Calculated properties

At the SCAN level, KScSe2 [P-3m1] (remark: doubtful: it includes the strain energy of another functional's geometry) shows a formation energy of -1.84 eV per atom. According to PET-MAD-S 1.6+D3(BJ) (machine-learned potential), HgAlSCl [P3m1] has a formation energy of -1.10 eV per atom.